## abstraction AlH(CH₃)₂(g) + CF₃(g) → AlH(CH₂)(CH₃)(g) + CHF₃(g)
CCSD(T)//ωB97X-D3(BJ) results
remark: the same calculation in ωB97M-V missed its lab check on activation energies
enthalpy barrier at 298 K with respect to the free reactants on the doublet potential energy surface: 31.1 kJ mol⁻¹

## TaN (Fm-3m), free-standing 0.22 nm thick (100) film, 1 atomic layer
PBEsol on rescaled r2SCAN geometries results
N(EF): 0.832 states/(eV atom)